compound; symmetry; case; functional; c-axis resistivity–mean free path product [10⁻¹⁶ Ω m²]
CaCuGeSi2; No. 107; using the CaPtGeSi2 cell parameters; r2SCAN; 66.66